First-principles data

crystal	symmetry	theory	calculated bandgap [eV]
ZnVAs₂O₇	P2₁/c, #14	DFT-HSE06	3.59